Computed values

Calculations on the (110) surface of Co5Sn7 (space group I4mm) (ending in half a plane of Sn over Sn) with r²SCAN yield a mean tensile surface stress (τ11 + τ22)/2 of -0.6 N/m.
With r²SCAN, we obtain for the (100) orthorhombic In6ScY5 surface (space group Immm) (In6ScY5 termination above In6ScY5) a mean tensile surface stress (τ11 + τ22)/2 of 1.6 N/m.
With r²SCAN, we obtain for the (100) B19 IrW surface (IrW termination above IrW) a mean tensile surface stress (τ11 + τ22)/2 of 3.0 N/m.
Calculations on the (001) orthorhombic CuBa2F6 surface (space group Cmce) (a half-occupied layer of F termination above F) with r²SCAN yield a mean tensile surface stress (τ11 + τ22)/2 of 0.3 N/m.
With r²SCAN, we obtain for the (10-14) surface of FeTi2(PO4)3 (space group R-3c) (ending in O over TiO) a mean tensile surface stress (τ11 + τ22)/2 of 0.7 N/m.
Calculations on the (110) tetragonal Mo2MgSi2 surface (space group P4/mbm) (a half-occupied layer of Mg termination above Mo) with r²SCAN yield a mean tensile surface stress (τ11 + τ22)/2 of 1.4 N/m.
With r2SCAN+rVV10, we obtain for the (001) triclinic C6H18MnN4Se3Sn surface (space group P-1) (H termination above 2 H) a mean tensile surface stress (τ11 + τ22)/2 of 0.0 N/m.
With r²SCAN, we obtain for the (111) cubic Al3Mn2 surface (space group P4_132) (a half-occupied layer of Al termination above 3 Al and 3 Mn) a mean tensile surface stress (τ11 + τ22)/2 of 1.0 N/m.